Calculated properties

Compound; Space group; System; Theory; Remark; Result; observed
HfZrNbN2; R3m; -; PET-OMAD-S (machine-learned potential); without LO-TO splitting; top zone-centre optical mode 528 cm⁻¹; -
V4WRu; Cmmm; -; PET-MAD-S 1.6 (machine-learned potential); without LO-TO splitting; top zone-centre optical mode 339 cm⁻¹; -
Sc4TiVPd6; C2/m; -; r2SCAN+rVV10; doubtful; average volume per atom 16.9 Å^3/atom; -
Ba4Se3Te; I4/mmm; +1% strain along [110], no Poisson relaxation; PBEsol; -; "softest optical mode frequency at q = 0 (negative if unstable) 46.67 cm⁻¹; orientationally averaged electronic relative permittivity ε_r,∞ 5.671; directionally averaged long-wavelength refractive index 2.381"; -
NaKCl2; R-3m; -; HSE06; -; "volumetric mass density 2.048 g/cm³; mean NN distance 2.947 Å; unit-cell parameter a 4.222 Å; lattice constant c 20.96 Å; average Na-site bond length (6 nearest neighbors) 2.892 Å"; Na0.5K0.5Cl (alloy, Fm-3m): density = 2.0538 g/cm³ (X-ray density from lattice constant)
NaLi2BiI6; R3; -; HSE06; -; calculated bandgap energy 3.51 eV; -
GaAl3N2Bi2; Cmm2; -; MN15-L; -; density of states N(E) averaged over approximately E_F ± 0.2 eV 0.216 states/eV per atom; -
Na2NiZnO4; P2/m; -1.2% [100] uniaxial strain; PET-MAD-S 1.6 (machine-learned potential); -; average volume per atom 9.9 Å^3/atom; -